Calculations on neutral nickel on the molybdenum site (NiMo) in double perovskite Ba$_{2}$MoNiO$_{6}$ (space group Fm-3m, #225) (pure-element reservoirs, 40-atom supercell) with optPBE-vdW (remark: not the ground state; doubtful: it includes the strain energy of another functional's geometry) yield a formation energy of 7.60 eV.
Calculations on the (110) AgCuAu$_{2}$Sn$_{2}$ surface (space group Cmme, #67) (t$_{film}$ = 8.0 Å) with DFT (PBEsol) yield a work function of 4.56 eV.
With DFT-LDA, we obtain for the (100) surface of BaIn2Te4 (space group I422) (12.7 Å film) (remark: doubtful: it includes the strain energy of another functional's geometry) a surface energy of 0.29 J/m².
Calculations on ordered Ta$_{0.75}$Nb$_{0.25}$Ru (space group P4/mmm, #123) with SOGGA yield a density of states within about 0.4 eV of the Fermi level of 0.826 states/eV per atom.
With r²SCAN+D3(BJ)-ATM, we obtain for a neutral Te-on-Sc antisite in Sc2SbTe (space group R-3m) (28-atom cell, from the pure elements) a formation energy of 3.37 eV.
Calculations on the (100) GeSc$_{2}$Te$_{4}$ surface (space group I-4m2, #119) (t$_{film}$ = 11.6 Å) with HSE06 hybrid DFT yield a mean distance to the nearest neighbour of 2.790 Å, a distance between the film's outermost nuclei of 9.743 Å and a shortest distance between two atoms of 2.738 Å.
Calculations on gallium substituting for boron (GaB) in RuB$_{2}$ (space group Pmmn, #59) (6.25% Ga-doped) with TM yield a density of states within about 0.4 eV of the Fermi level of 0.265 states/eV per atom.
Calculations on the (110) AuAg$_{4}$ surface (space group I4/mmm, #139) (t$_{film}$ = 6.1 Å) with DFT (PBEsol) yield a work function of 4.57 eV.
With r2SCAN meta-GGA, we obtain for neutral silver on the copper site (AgCu) (next to 12 Cu) in Ag$_{4}$Cu$_{3}$ (space group R-3m, #166) (28-atom supercell) a density of states within about 0.4 eV of the Fermi level of 0.261 states/eV per atom.
With DFT-LDA, we obtain for the (11-20) Cd$_{3}$S$_{2}$Te surface (space group P3m1, #156) (t$_{film}$ = 10.7 Å) an ionization energy of 5.62 eV.
With DFT-LDA, we obtain for a neutral vacancy on the arsenic sublattice (VAs) (4-fold site) in Ca$_{3}$Cu$_{2}$Mn$_{2}$As$_{4}$ (space group P-3m1, #164) (pure-element reservoirs, 33-atom supercell) (remark: doubtful: it includes the strain energy of another functional's geometry) a formation energy of 4.08 eV.
Calculations on the (001) surface of Ti3Rh (space group Cmcm) (17.5 Å film) with r2SCAN meta-GGA yield a calculated band gap of 0.00 eV.
With r²SCAN+D3(BJ), we obtain for the (010) surface of Cu2GeO3 (space group Cc) (10.6 Å film) a surface energy of 0.87 J/m².
With MACE-MPA-0 (machine-learned potential), we obtain for Mn$_{2}$Fe$_{2}$Ni (space group Cm, #8) a volume of 11.1 Å³ per atom.
Calculations on the (010) surface of Fr2Na3I5 (space group C2/m) (7.4 Å film) with DFT (PBEsol) yield a surface energy of 0.18 J/m².
With optB88-vdW, we obtain for selenium substituting for bismuth (SeBi) in Bi$_{2}$Si$_{3}$O$_{9}$ (space group P6$_{3}$/m, #176) (1 out of 4) (remark: doubtful: it includes the strain energy of another functional's geometry) a substitution energy of 5.08 eV.
Calculations on Zr$_{2}$In$_{9}$ (space group P-3, #147) with mBEEF yield a density of states within about 0.4 eV of the Fermi level of 0.422 states/eV per atom.
With DFT (PBEsol), we obtain for ZrTi$_{2}$N$_{4}$ (space group Cmcm, #63) a density of states within about 0.4 eV of the Fermi level of 0.103 states/eV per atom, a shear modulus (Hill average) of 167.9 GPa, a Young's modulus (Hill average) of 416.3 GPa and a Poisson's ratio (Hill average) of 0.240.
With DFT-LDA, we obtain for MgZrNi2Bi2 (space group I-42d) (remark: doubtful: it includes the strain energy of another functional's geometry) a formation energy of -0.42 eV per atom.
Calculations on neutral silver on the vanadium site (Ag$_{\mathrm{V}}$) in VAgAl$_{2}$ (space group P4/mmm, #123) (pure-element reservoirs, 32-atom supercell) with DFT (PBEsol) yield a formation energy of 0.70 eV.
Calculations on the (010) surface of SrHOI (space group Pnma) (10.5 Å film) with HSE06 hybrid DFT yield a calculated smallest direct gap of 4.342 eV.
Calculations on the (11-20) TlAsTe$_{2}$ surface (space group R3m, #160) (t$_{film}$ = 6.2 Å) with HSE03 yield a calculated smallest direct gap of 1.009 eV.
With HSE06 hybrid DFT, we obtain for MgMnTeO6 (space group P312) (remark: not the ground state) a calculated widest gap near the Fermi level of 3.830 eV, a calculated gap between filled and empty levels of 3.830 eV and a largest spin moment on one atom of 2.742 μB.
With PET-OMAD-S (machine-learned potential), we obtain for a neutral vacancy on the mercury sublattice (VHg) in ordered BeCd$_{0.5}$Hg$_{0.5}$Te$_{2}$ (space group I-4, #82) (pure-element reservoirs, 40-atom supercell) a formation energy of 1.42 eV.